Computed values

compound & space group & case & functional & remark & result \\
\hline
rutile GeO2 & P42/mnm, #136 & germanium vacancy, charge -1, spin 1/2, about Cs symmetry, nucleus: Ge with 6 O at 1.73 to 2.03 Å, 2.86 Å from the atom with the most spin & PBEsol on HSE06 geometries & the state is in doubt & ⁷³Ge NQCC (eQV_zz/h) 44.5 MHz; Voronoi spin population of the atom -0.002 electrons \\
pristine am-InGaZnO4 surface & - & surface In atom (bonded to 4 O, and to Cl of the adsorbate; 1.2 Å below the adsorbate-free surface's top heavy atom) beside intact adsorbed TiCl4, adsorbate coverage of 0.86 per nm² & HSE06 ΔSCF on r²SCAN+rVV10 geometries & its lab check passed, but had no case like this; one small patch, and a learned potential made the glass & binding energy offset of the indium 3d5/2 photoemission peak from the substrate's own peak 0.33 eV \\
Si(NHSiH3)2F-NHSiH3 cluster model of silicon nitride at the second transition state of NH3-mediated Si–N bond hydrolysis in water & - & 3 further explicit waters, etchant at 1 mol/L, associative path; at this point: H transfer & ωB97M-V/SMD//B3LYP-D4 & - & Wiberg index of the scissile Si–N bond to the leaving group 0.57; IAO charge on the central Si atom 1.77 e; net atomic charge of the leaving N from IAO population analysis -1.03 e \\
Si2Ti & Fddd, #70 & antisite silicon on the titanium sublattice, cell axes in order of increasing length a, b, c & RPBE + defect scattering theory & not checked against measurements & Δρ0,avg/c in the dilute limit 23.0 μΩ cm per at.% \\